First-principles data

| Formula | Symmetry | System | Functional | Remark | Result |
|---|---|---|---|---|---|
| pair of neighboring S vacancies in the same atomic plane of a freestanding GaS monolayer | - | - | hybrid DFT (HSE06) | not checked against measurements | binding energy of the complex (neutral defects, isolated defects minus complex) 0.09 eV |
| Zr_Mo-V_Se defect pair in a free-standing 2H-MoSe2 monolayer | - | - | r²SCAN+rVV10 | not checked against measurements | binding energy of the complex (neutral defects, isolated defects minus complex) 0.30 eV |
| TaSi2 | P6222 | Si on Ta's site paired with one Ta vacancy | DFT-PBEsol | not checked against measurements | binding energy of the complex (Ta vacancy and Si on Ta's site, isolated defects minus complex) 0.34 eV |
| Cr on Mo's site beside a vacancy of S in free-standing monolayer 2H-MoS2 | - | - | r²SCAN+rVV10 | not checked against measurements | binding energy of the complex (neutral defects, isolated defects minus complex) 0.28 eV |
| Nb_W–H_ad complex in free-standing monolayer 2H-WSe2 | - | - | rev-vdW-DF2 | the same atoms are lower as another defect; not checked against measurements | binding energy of the complex (neutral defects, isolated defects minus complex) 1.37 eV |
| cross-layer O_TeV_Te complex in suspended monolayer 2H-MoTe2 | - | - | r²SCAN+rVV10 | not checked against measurements | binding energy of the complex (neutral defects, isolated defects minus complex) 0.54 eV |
| pair of neighboring Se vacancies in the same atomic plane of a freestanding InSe monolayer | - | - | r²SCAN+rVV10 | not checked against measurements | binding energy of the complex (neutral defects, isolated defects minus complex) 0.00 eV |
| W5Si3 | I4/mcm | W_Si–V_Si defect complex | DFT-PBEsol | not checked against measurements | binding energy of the complex (Si vacancy and W on Si's site, isolated defects minus complex) 0.00 eV |
| a vacancy of S beside a vacancy of S in the same plane in free-standing monolayer WSSe (Janus 2H) | - | - | hybrid DFT (HSE06) | not checked against measurements | binding energy of the complex (neutral defects, isolated defects minus complex) -0.01 eV |
| Ni5Al3 | Cmmm | Al on Ni's site paired with one Ni vacancy, with the a axis shorter than b | RPBE | not checked against measurements | binding energy of the complex (Ni vacancy and Al on Ni's site, isolated defects minus complex) 0.05 eV |
| Al3Lu | Pm-3m | Lu on Al's site paired with one Al vacancy | RPBE | not checked against measurements | binding energy of the complex (Al vacancy and Lu on Al's site, isolated defects minus complex) 0.18 eV |
| Pt2Al3 | P-3m1 | Pt_Al–V_Al defect complex | DFT (r2SCAN) | not checked against measurements; its lowest form is 2 × Al vacancy plus Pt interstitial | binding energy of the complex (2 × Al vacancy and Pt interstitial, isolated defects minus complex) 0.83 eV |
| NiAl | Pm-3m | V(Al) center | DFT-PBEsol | not checked against measurements; its lowest form is Ni vacancy plus Ni on Al's site | binding energy of the complex (Ni vacancy and Ni on Al's site, isolated defects minus complex) 0.07 eV |
| Al3V | I4/mmm | substitutional Al on the V sublattice paired with a single V vacancy, D022 structure | DFT (r2SCAN) | not checked against measurements; uses lower magnetic states in which it wasn't relaxed | binding energy of the complex (V vacancy and Al on V's site, isolated defects minus complex) 0.09 eV |
| Re2Al | I4/mmm | Al on Re's site paired with one Re vacancy | DFT-PBEsol | not checked against measurements | binding energy of the complex (Re vacancy and Al on Re's site, isolated defects minus complex) 1.00 eV |
| Zr3Al | Pm-3m | Zr-Al divacancy | DFT (r2SCAN) | not checked against measurements | binding energy of the complex (Al vacancy and Zr vacancy, isolated defects minus complex) 0.20 eV |
| Pd2Al3 | P-3m1 | V_Pd-V_Al divacancy | RPBE | not checked against measurements | binding energy of the complex (Al vacancy and Pd vacancy, isolated defects minus complex) 0.16 eV |
| Al5Mo | R-3c | Mo_Al–V_Al defect complex | DFT (r2SCAN) | not checked against measurements | binding energy of the complex (Al vacancy and Mo on Al's site, isolated defects minus complex) 0.04 eV |
| Sn-on-B substitutional defect paired with a neighbouring H adatom in unsupported monolayer h-BN | - | - | r²SCAN+rVV10 | depends on the cell's size; not checked against measurements | binding energy of the complex (neutral defects, isolated defects minus complex) 3.99 eV |
| Al3Y | P6_3/mmc | Al_Y–V_Y defect complex | RPBE | not checked against measurements | binding energy of the complex (Y vacancy and Al on Y's site, isolated defects minus complex) 0.14 eV |
| RhSi | Pnma | Si on Rh's site paired with one Rh vacancy | DFT (r2SCAN) | not checked against measurements | binding energy of the complex (Rh vacancy and Si on Rh's site, isolated defects minus complex) 0.54 eV |
| Al3Ti | I4/mmm | Ti_Al–V_Al defect complex, D022 structure | RPBE | not checked against measurements; its lowest form is Ti vacancy plus 2 × Ti on Al's site; uses lower magnetic states in which it wasn't relaxed | binding energy of the complex (Ti vacancy and 2 × Ti on Al's site, isolated defects minus complex) 0.80 eV |
| Mo5Si3 | I4/mcm | V_Mo-V_Si divacancy | DFT (r2SCAN) | not checked against measurements | binding energy of the complex (Si vacancy and Mo vacancy, isolated defects minus complex) -0.01 eV |
| unsupported puckered GeSe monolayer with two adjacent Se atoms removed from the same plane | - | - | r²SCAN+rVV10 | the same atoms are lower as another defect; not checked against measurements | binding energy of the complex (neutral defects, isolated defects minus complex) 0.54 eV |